Calculated properties

With TM, we obtain for Ir<sub>2</sub>FeCr (space group Pmmm) (biaxially strained by +1% in the (001) plane) (remark: doubtful) a magnetic moment of 0.50 μB per atom.
Calculations on C3H9ISn (space group P21/m) (at 1.5 GPa) with PBEsol+D3 yield a theoretical minimum vertical band gap of 3.575 eV.
With G0W0+BSE, we obtain for BiNS<sub>2</sub>F<sub>6</sub> (space group Cmmm) (+2.25% [100]/[010] shear strain) a binding energy of the first direct exciton of 3.044 eV and an E<sub>X</sub> (lowest bright state) of 4.523 eV.
With r2SCAN+D3(BJ), we obtain for SnIrTe<sub>4</sub> (space group P2/m) an average volume per atom of 27.1 Å³/atom.
Calculations on C<sub>14</sub>H<sub>10</sub>N<sub>4</sub>O<sub>4</sub> (space group P-1) (uniaxial [100] strain of -1.6%) with HSE06+D3(BJ) yield a theoretical bandgap energy of 4.23 eV.
With DFT-r2SCAN, we obtain for PtVHfS<sub>6</sub> (space group Cm) a magnetic moment of 0.11 μB per atom.
With MACE-MPA-0 (machine-learned potential), we obtain for SnPbMgSe<sub>3</sub> (space group P3m1) (remark: without LO-TO splitting) an ω<sub>max</sub>(Γ) of 237 cm-1.
With DFT-PBEsol, we obtain for PdNa<sub>2</sub>S<sub>2</sub> (space group Cmc2<sub>1</sub>) a lowest optical phonon frequency at Γ (imaginary shown as negative) of 32.51 cm-1.
With SevenNet-0 (machine-learned potential), we obtain for TiAg2Al (space group Fm-3m) (on the lattice of TiCu2Al) an elastic stiffness coefficient c<sub>11</sub> of 226.4 GPa, an elastic stiffness coefficient c<sub>12</sub> of 266.1 GPa and an elastic stiffness coefficient c<sub>44</sub> of 55.49 GPa.
With MS2, we obtain for a free-standing 2D crystal of GeSeTe (remark: doubtful) a vacuum work function of 5.15 eV.
With WC, we obtain for Pt<sub>2</sub>MnSc (space group P4/mmm) (-3.6% (001) biaxial strain, out-of-plane dimension fixed) a theoretical bandgap energy of 0.00 eV.
With DFT-HSE06, we obtain for Ir<sub>2</sub>PtCo<sub>2</sub>Mn<sub>3</sub> (space group Fmm2) (using the Mn<sub>3</sub>Co<sub>2</sub>PtNi<sub>2</sub> cell parameters) a theoretical bandgap energy of 0.00 eV.